crystal, case, theory, remark, "Fermi level, counted upwards from the conduction band minimum, at which the ion takes two electrons and parts into a neutral O vacancy and a distant ion (charge +1) [eV]"
substitutional F at the O site in a-InGaZnO with In:Ga:Zn = 2:1:3, at the oxygen site bound to zinc at 1.98 and 2.02 Å and to indium at 2.07 and 2.23 Å prior to defect formation, DD-PBE0, a learned potential made the glass; not checked against measurements; one site in one model, 0.00
Cl on O's site in amorphous Ga-Zn oxide (Ga:Zn = 1:2), "at an O site originally bonded to Zn at 1.90 Å, Zn at 1.92 Å, Zn at 1.95 Å, Zn at 2.04 Å", HISS, a learned potential made the glass; not checked against measurements; one site in one model; may include the glass's own relaxation; includes a lasting rearrangement of the glass, -0.66
chlorine incorporated in place of oxygen in an amorphous Ga-Zn-O network (Ga-to-Zn ratio of 1 to 5), "on a fourfold-coordinated O site with Zn neighbors at 1.90, 1.95, 1.99 and 2.06 Å in the defect-free host", HSE06, a learned potential made the glass; not checked against measurements; one site in one model, 0.34
fluorine incorporated in place of oxygen in an amorphous In-Ga-O network (In-to-Ga ratio of 2 to 1), "original O-site coordination: 1 Ga + 2 In at 1.84, 2.11 and 2.20 Å, respectively", r²SCAN, a learned potential made the glass; not checked against measurements; one site in one model, 1.12
F on O's site in amorphous Ga-Zn oxide (Ga:Zn = 5:1), "at an O site originally bonded to Ga at 1.90 Å, Ga at 1.92 Å, Zn at 2.01 Å, Zn at 2.12 Å", HISS, a learned potential made the glass; not checked against measurements; one site in one model; includes a lasting rearrangement of the glass, -0.01
fluorine incorporated in place of oxygen in an amorphous In-Ga-O network (In-to-Ga ratio of 1 to 1), "on a threefold-coordinated O site with In neighbors at 2.05, 2.06 and 2.09 Å in the pristine host", HSE06, a learned potential made the glass; not checked against measurements; one site in one model, 0.37
"fluorine-on-oxygen substitutional defect in InGaZnO₄ (amorphous, 3 K/ps cooling)", "O site originally coordinated by Ga (1.82 Å), Zn (1.91 Å) and In (2.07 Å)", r²SCAN, a learned potential made the glass; not checked against measurements; one site in one model, 0.72
Cl on O's site in amorphous In-Ga-Zn oxide (In:Ga:Zn = 3:2:1), "at an O site originally bonded to Ga at 1.86 Å, Ga at 1.95 Å, In at 2.15 Å", HISS, a learned potential made the glass; not checked against measurements; one site in one model; includes a lasting rearrangement of the glass, 0.88
chlorine incorporated in place of oxygen in an amorphous Ga-Zn-O network (Ga-to-Zn ratio of 1 to 1), O site originally coordinated by two Ga at 1.86 and 1.87 Å and one Zn at 1.93 Å, HISS, a learned potential made the glass; not checked against measurements; one site in one model, -0.81
chlorine incorporated in place of oxygen in an amorphous In-Ga-O network (In-to-Ga ratio of 1 to 5), "O site originally coordinated by three Ga at 1.91, 2.06 and 2.07 Å and one In at 2.33 Å", HISS, a learned potential made the glass; not checked against measurements; one site in one model; includes a lasting rearrangement of the glass, 0.15
Cl on O's site in amorphous In-Zn oxide (In:Zn = 5:1), "at an O site originally bonded to Zn at 1.93 Å, In at 2.10 Å, In at 2.14 Å", HSE06, a learned potential made the glass; not checked against measurements; one site in one model; a lower form exists, 0.88
fluorine incorporated in place of oxygen in an amorphous In-Ga-O network (In-to-Ga ratio of 3 to 1), at the oxygen site bound to gallium at 1.84 and 1.98 Å and to indium at 2.24 and 2.43 Å prior to defect formation, HISS, a learned potential made the glass; not checked against measurements; one site in one model, 0.81